First-principles data

r2SCAN gives Sc4Co2NiZn (R-3m) a unit-cell edge length a of 4.476 Å, a lattice constant c of 21.98 Å, a crystallographic density D_x of 5.510 g/cm3 and an avg. NN distance r_NN of 2.695 Å. HSE06 predicts that Sr4CaHg (P4/mmm) has a computed band gap E_g of 0.00 eV. SevenNet-l3i5 (machine-learned potential) gives Pb3Mg2S5 (C2/m) an E_f of -0.83 eV atom⁻¹. r2SCAN predicts that Al2InAs3 (Cmc21) has a volume of 24.5 A^3/atom.